MgO (space group Fm-3m), F on O's site next to Sc on Mg's site, charge 0, spin 1, about Cs symmetry, nucleus: O with 6 Mg at 2.10 to 2.13 Å, 4.56 Å from the atom with the most spin, mean of 2 alike; HSE06 hybrid DFT (remark: the ground state is unsure); smallest-magnitude principal value of the ¹⁷O hyperfine tensor -12.2 MHz; ¹⁷O HFC principal value A$_{ii}$ (second largest in magnitude) -12.3 MHz; ¹⁷O HFC principal value A$_{ii}$ (greatest in magnitude) -14.1 MHz; core correction A$_{1c}$ to the ¹⁷O Fermi-contact hyperfine coupling 0.11 MHz